- Ba2Bi [I4/mmm, no. 139]: GGA-PBEsol formation energy -0.83 eV/atom
- gallium monoxide [Imm2, no. 44]: r2SCAN meta-GGA formation energy -1.73 eV/atom
- AgCdInS3 [Cm, no. 8]: r2SCAN meta-GGA formation energy -0.64 eV/atom
- La2Ag2Sn3 [Cmcm, no. 63]: r2SCAN+rVV10 formation energy -0.68 eV/atom
- Rh3InSnSe2 [R-3m, no. 166]: r2SCAN+rVV10 formation energy -0.50 eV/atom
- sigma-Ta2Al: r2SCAN meta-GGA formation energy -0.30 eV/atom [experiment: formation enthalpy -34.2 kJ/mol (298 K, Knudsen effusion mass spectrometry)]
- B2 LaTl: r2SCAN meta-GGA formation energy -0.54 eV/atom
- η-carbide-type Zr4Pd2O: r2SCAN+rVV10 formation energy -1.26 eV/atom
- BaSrZr2O6 [P4/mmm, no. 123]: HSE06 hybrid DFT formation energy -3.40 eV/atom
- Mn3Al2B2 [Cmmm, no. 65], spin-unpolarized: r2SCAN meta-GGA formation energy -0.22 eV/atom
- Y3Pt2Ga9 [Immm, no. 71]: r2SCAN+rVV10 formation energy -0.78 eV/atom
- CuSbS3 [P21/c, no. 14]: HSE06 hybrid DFT formation energy -0.13 eV/atom